Simulation summary

Calculations on YMn2Al5 [I4/mmm] with r2SCAN meta-GGA yield a ⟨q_Bader⟩(Y) of 1.25 e, a ⟨q_Bader⟩(Mn) of -0.60 e and a ⟨q_Bader⟩(Al) of -0.01 e. Calculations on MgZrSb2 [Imm2] with r2SCAN+rVV10 yield a ⟨q_Bader⟩(Mg) of 1.60 e, a ⟨q_Bader⟩(Zr) of 1.54 e and a ⟨q_Bader⟩(Sb) of -1.57 e. With r2SCAN meta-GGA, we obtain for TiPtSi [P21/m] a ⟨q_Bader⟩(Ti) of 1.47 e, a ⟨q_Bader⟩(Pt) of -1.69 e and a ⟨q_Bader⟩(Si) of 0.22 e. Calculations on ZnPd5Se [P4/mmm, #123] with r2SCAN meta-GGA yield a ⟨q_Bader⟩(Pd) of -0.09 e, a ⟨q_Bader⟩(Zn) of 0.58 e and a ⟨q_Bader⟩(Se) of -0.15 e. Calculations on AuAsO4 [C2/c, #15] with r2SCAN meta-GGA yield a ⟨q_Bader⟩(Au) of 1.34 e, a ⟨q_Bader⟩(As) of 2.80 e and a ⟨q_Bader⟩(O) of -1.03 e. Calculations on TaSe3 [P2_1/m, #11] with r2SCAN+rVV10 yield a ⟨q_Bader⟩(Ta) of 1.83 e and a ⟨q_Bader⟩(Se) of -0.61 e. With r2SCAN meta-GGA, we obtain for Al3ErC3 [P6_3/mmc, #194] a ⟨q_Bader⟩(Er) of 1.77 e, a ⟨q_Bader⟩(Al) of 2.34 e and a ⟨q_Bader⟩(C) of -2.94 e. Calculations on Sn2AlAu5 [C2/m, #12] with r2SCAN meta-GGA yield a ⟨q_Bader⟩(Au) of -0.69 e, a ⟨q_Bader⟩(Al) of 1.91 e and a ⟨q_Bader⟩(Sn) of 0.77 e. With r2SCAN meta-GGA, we obtain for Al5Ag12Sr2 [R-3m, #166] a ⟨q_Bader⟩(Sr) of 1.42 e, a ⟨q_Bader⟩(Ag) of -0.57 e and a ⟨q_Bader⟩(Al) of 0.79 e. With r2SCAN meta-GGA, we obtain for Al2Sr2GeO7 [P2_1, #4] a ⟨q_Bader⟩(Sr) of 1.66 e, a ⟨q_Bader⟩(Al) of 2.56 e, a ⟨q_Bader⟩(Ge) of 2.43 e and a ⟨q_Bader⟩(O) of -1.55 e. With r2SCAN meta-GGA, we obtain for Mn5VSi2 [R-3m, #166] a ⟨q_Bader⟩(V) of 0.96 e, a ⟨q_Bader⟩(Mn) of -0.03 e and a ⟨q_Bader⟩(Si) of -0.41 e. Calculations on Pd4CoTi5 [Pmm2, #25] with r2SCAN meta-GGA yield a ⟨q_Bader⟩(Ti) of 1.26 e, a ⟨q_Bader⟩(Co) of -1.02 e and a ⟨q_Bader⟩(Pd) of -1.31 e. With r2SCAN meta-GGA, we obtain for PdSe2O6 [P2_1/c, #14] a ⟨q_Bader⟩(Pd) of 1.56 e, a ⟨q_Bader⟩(Se) of 2.09 e and a ⟨q_Bader⟩(O) of -0.96 e. Calculations on Ag2GaBi [R-3m] with r2SCAN meta-GGA yield a ⟨q_Bader⟩(Ag) of -0.20 e, a ⟨q_Bader⟩(Ga) of 0.25 e and a ⟨q_Bader⟩(Bi) of 0.16 e. Calculations on AuIrSr2C [P4/mmm, #123] with r2SCAN meta-GGA yield a ⟨q_Bader⟩(Sr) of 1.44 e, a ⟨q_Bader⟩(Ir) of -0.57 e, a ⟨q_Bader⟩(Au) of -1.07 e and a ⟨q_Bader⟩(C) of -1.23 e. With r2SCAN meta-GGA, we obtain for SnCu4BaP2 [P4/mmm, #123] a ⟨q_Bader⟩(Ba) of 1.36 e, a ⟨q_Bader⟩(Cu) of 0.09 e, a ⟨q_Bader⟩(Sn) of 0.19 e and a ⟨q_Bader⟩(P) of -0.94 e. With r2SCAN meta-GGA, we obtain for NbTi2P [Pnma, #62] a ⟨q_Bader⟩(Ti) of 0.94 e, a ⟨q_Bader⟩(Nb) of 0.18 e and a ⟨q_Bader⟩(P) of -2.06 e. Calculations on GaAg3Sr [I4mm, #107] with r2SCAN meta-GGA yield a ⟨q_Bader⟩(Sr) of 1.43 e, a ⟨q_Bader⟩(Ag) of -0.46 e and a ⟨q_Bader⟩(Ga) of -0.05 e. Calculations on NbRhBa2O6 [Fm-3m, #225] with r2SCAN meta-GGA yield a ⟨q_Bader⟩(Ba) of 1.59 e, a ⟨q_Bader⟩(Rh) of 1.43 e, a ⟨q_Bader⟩(Nb) of 2.76 e and a ⟨q_Bader⟩(O) of -1.23 e. Calculations on In6Nb2Cs13As10 [P-1, #2] with r2SCAN+rVV10 yield a ⟨q_Bader⟩(Cs) of 0.71 e, a ⟨q_Bader⟩(Nb) of 1.24 e, a ⟨q_Bader⟩(In) of 0.15 e and a ⟨q_Bader⟩(As) of -1.26 e. Calculations on Rb3Nb(O2)4 [I-42m] with r2SCAN meta-GGA yield a ⟨q_Bader⟩(Rb) of 0.89 e, a ⟨q_Bader⟩(Nb) of 2.76 e and a ⟨q_Bader⟩(O) of -0.68 e. Calculations on V3Ti2C4 [C2/m, #12] with r2SCAN meta-GGA yield a ⟨q_Bader⟩(Ti) of 1.45 e, a ⟨q_Bader⟩(V) of 1.42 e and a ⟨q_Bader⟩(C) of -1.79 e. Calculations on PtNi3Ge4 [Pm, #6] with r2SCAN meta-GGA yield a ⟨q_Bader⟩(Ni) of -0.11 e, a ⟨q_Bader⟩(Pt) of -0.80 e and a ⟨q_Bader⟩(Ge) of 0.28 e. With r2SCAN meta-GGA, we obtain for ZnPtZr6 [I4/mmm, #139] a ⟨q_Bader⟩(Zr) of 0.48 e, a ⟨q_Bader⟩(Pt) of -2.04 e and a ⟨q_Bader⟩(Zn) of -0.84 e. Calculations on Zn2LiCsH6 [C2/c, #15] with r2SCAN meta-GGA yield a ⟨q_Bader⟩(Cs) of 0.85 e, a ⟨q_Bader⟩(Li) of 0.87 e, a ⟨q_Bader⟩(Zn) of 0.71 e and a ⟨q_Bader⟩(H) of -0.52 e. Calculations on Ga4PdLa5 [P4/mmm, #123] with r2SCAN meta-GGA yield a ⟨q_Bader⟩(La) of 1.24 e, a ⟨q_Bader⟩(Pd) of -1.43 e and a ⟨q_Bader⟩(Ga) of -1.19 e. Calculations on Tl2NaRbI4 [P2/m, #10] with r2SCAN+rVV10 yield a ⟨q_Bader⟩(Rb) of 0.80 e, a ⟨q_Bader⟩(Na) of 0.88 e, a ⟨q_Bader⟩(Tl) of 0.60 e and a ⟨q_Bader⟩(I) of -0.72 e. Calculations on Ag3PtBa6 [P2_1/c, #14] with r2SCAN meta-GGA yield a ⟨q_Bader⟩(Ba) of 1.03 e, a ⟨q_Bader⟩(Pt) of -1.85 e and a ⟨q_Bader⟩(Ag) of -1.45 e. Calculations on ZnNi4O6 [Cmcm] with r2SCAN+U yield a ⟨q_Bader⟩(Zn) of 1.39 e, a ⟨q_Bader⟩(Ni) of 1.37 e and a ⟨q_Bader⟩(O) of -1.15 e. With r2SCAN meta-GGA, we obtain for 6H hexagonal perovskite Ta2SrBa3O9 a ⟨q_Bader⟩(Ba) of 1.60 e, a ⟨q_Bader⟩(Sr) of 1.62 e, a ⟨q_Bader⟩(Ta) of 2.91 e and a ⟨q_Bader⟩(O) of -1.36 e. Calculations on PaK3Br6 [P2_1/c, #14] with r2SCAN+rVV10 yield a ⟨q_Bader⟩(K) of 0.85 e, a ⟨q_Bader⟩(Pa) of 2.05 e and a ⟨q_Bader⟩(Br) of -0.77 e. Calculations on PbNaRb3O4 [P2_1/c, #14] with r2SCAN meta-GGA yield a ⟨q_Bader⟩(Rb) of 0.82 e, a ⟨q_Bader⟩(Na) of 0.86 e, a ⟨q_Bader⟩(Pb) of 1.79 e and a ⟨q_Bader⟩(O) of -1.28 e.